Simulation summary

Calculations on a Ga atom (bonded to 4 O at 1.82 to 1.89 Å) in amorphous ternary oxide containing indium and gallium in a mole ratio of 1 to 1 (defect-free, quenched sample 7) with LAK on r2SCAN geometries (remark: such values missed their lab check; a learned potential made the glass) yield a ⁷¹Ga quadrupole coupling C_Q (eQV_zz/h) of 12.8 MHz.

Calculations on the aqueous cleavage of the Si-N bond of SiF3-N(SiH3)2 (a cluster model of silicon nitride) by H3PO4 (no further explicit waters, etchant at 1 mol/L, associative path) with DLPNO-CCSD(T)/CBS//B3LYP-D4 plus ωB97M-V/SMD solvation (remark: this method missed its lab check; ωB97M-V's Si-N barriers are far below those from measured etch rates) yield a Gibbs free energy barrier at 25 °C (largest rise from the reactants or any preceding minimum) of 54.0 kJ mol⁻¹ and a log10 of the Eyring rate constant per bond (s⁻¹) at 25 °C and 1 M etchant of 3.3.